Simulation summary

| Compound | Space group | Theory | Computed band gap with SOC [eV] |
|---|---|---|---|
| rhombohedral Mn3Sb2 | No. 166 | r2SCAN | 0.00 |
| MgAu5As | P4/mmm | HSE06 | 0.00 |
| MgRhAu | Cm | r2SCAN | 0.00 |
| SrPd3Pt2 | P6/mmm | r2SCAN | 0.00 |
| monoclinic Ti2W3As4 | No. 8 | r2SCAN | 0.00 |
| tetragonal Ba4TaAs4 | No. 137 | r2SCAN+rVV10 | 0.00 |
| orthorhombic ScTe2 | No. 63 | r2SCAN+rVV10 | 0.00 |
| ZnSbN | Cm | r2SCAN+rVV10 | 0.00 |
| cubic SrAu4Bi | No. 216 | r2SCAN | 0.00 |
| tetragonal Ca2Pt4Al3Sn | No. 115 | r2SCAN | 0.00 |
| monoclinic ordered SrHf0.5Zr0.5P2 | No. 10 | HSE06 | 0.00 |
| orthorhombic Sr3SnBi3 | No. 62 | r2SCAN+rVV10 | 0.00 |